DFT results

Hf$_{0.5}$Zr$_{0.5}$O$_2$ (Pca2₁) doped with Si at 6.25% of the cation sublattice, (001) layer biaxially strained by -2%, one Hf$_{15}$Zr$_{15}$Si$_2$O$_{64}$ quasirandom cell, no configurational averaging
functional: HSE06 on r²SCAN+rVV10 geometries
remark: not checked against measurements
theoretical band gap (counting any defect levels): 5.54 eV

Sc-doped wurtzite GaN with Sc on 16.7% of cation sites, (0001) layer biaxially strained by -3%, one Ga$_{40}$Sc$_8$N$_{48}$ quasirandom cell, no configurational averaging
functional: DFT-LDA
remark: the same calculation in r2SCAN+rVV10 missed its lab check
optical permittivity perpendicular to c: 5.80
optical permittivity along c: 6.12

bare (110) face of RuAl, surface Ru atom (bonded to H, 6 Al and 4 Ru, and to 2 C and Pt of the adsorbate; 0.5 Å above the adsorbate-free surface's top heavy atom) beside intact adsorbed Pt(MeCp)Me3, adsorbed at an areal density of 1.00/nm²
functional: r²SCAN+rVV10
remark: partly dissociated, with a bond stretched by over 18%; at best metastable, as a reacted form is lower
longest bond length Ru-C (to the adsorbate): 2.33 Å
bond length Ru-Pt (to the adsorbate): 2.87 Å

nickel–tantalum neutral-atom pair in isolation, collision: head-on, energy: CM frame, electronic state: lowest found
functional: scalar-relativistic MP2
remark: not checked against measurements; less sure, as one determinant describes the pair poorly
distance of closest approach (at 300 eV): 0.846 Å

gas-phase ion-pair formation e⁻ + GeH2(PMe3) → GeH(PMe3)⁺ + H⁻ + e⁻
functional: PBE0-D3(BJ)//ωB97X-D3(BJ)
remark: not checked against measurements
thermochemical threshold energy at 0 K: 8.40 eV

ScGe (Cmcm)
functional: RPBE + Boltzmann transport
remark: the same calculation in r2SCAN missed its lab check
phonon-limited resistivity at 295 K (along a): 65.6 μΩ cm
phonon-limited resistivity at 295 K (along b): 35.3 μΩ cm
phonon-limited resistivity at 295 K (along c): 11.9 μΩ cm
phonon-limited resistivity at 295 K (averaged over directions): 23.5 μΩ cm

electron-induced heterolytic cleavage POCl$_3$ → PCl$_3$⁺ + O⁻ in the gas phase
functional: CCSD(T)//ωB97X-D3(BJ)
remark: not checked against measurements
thermochemical threshold energy at 0 K: 13.65 eV

gas-phase reaction Ge(OiPr)4 → Ge(OiPr)3 + OiPr
functional: PBE0-D3(BJ)
remark: not checked against measurements
bond dissociation enthalpy at 298 K: 371.8 kJ/mol
reaction entropy at 298 K and 1 bar: 216 J/(mol K)